Calculated properties

| formula | case | theory | remark | result |
|---|---|---|---|---|
| Si-terminated (021) surface of C49-TiSi2 (indexed with a < c < b) with a layer of adsorbed Br atoms | surface cell area 1.36 nm² | r²SCAN+rVV10//rev-vdW-DF2 | not checked against measurements; the surface itself rearranges | mean formation energy per adsorbate (8.8 per nm², against Br2(g)) -1.80 eV; mean formation energy per adsorbate (9.6 per nm², against Br2(g)) -1.71 eV |
| (101) surface of α-cristobalite SiO2 with an areal chlorine density of 4.9 nm⁻² | (dimethylamino)trimethylsilane adsorbed, 1.63 nm² supercell | r²SCAN+rVV10 | - | change in the cell's dipole moment on adsorption (positive if its positive end points outward) 0.04 e Å; zero-point correction to the adsorption energy 0.01 eV; harmonic entropy of adsorption (250 °C, 1 bar) -161 J/(mol K) |
| wurtzite AlN | N on the Al site (NAl), total spin moment of 1 μB in the +3 charge state and 0 μB in the +2 charge state, with a metastable structure in the +2 charge state | HSE06 | - | transition level above valence band (+3/+2) 0.55 eV; transition level below conduction band (+3/+2) 5.05 eV |
| Zn-doped puckered SnSe monolayer, Zn on the Sn sublattice, free-standing | - | HSE06 | - | most stable charge with Fermi level in mid gap 0.00 e; only stable charge 0.00 e |